When TlFeF6 (#148) is calculated with HSE, the maximum site-projected spin moment is 4.357 Bohr magnetons.
We ran GGA-PBEsol on Ca2Hg6S5Se3 (#156) and found that its formation energy per atom is -0.57 eV atom⁻¹.